Computed values

Ge on Si's site with added H near the interface of nitrided SiO2 on the polar faces of 4H-SiC, 3.2 Å into the 4H-SiC from interface 1, the Si face, (0001), of 4H-SiC against nitrided SiO2
functional: HISS
remark: one site in one model; the same calculation in HSE06 missed its lab check
transition level above valence band of 4H-SiC (+1/-1): 2.43 eV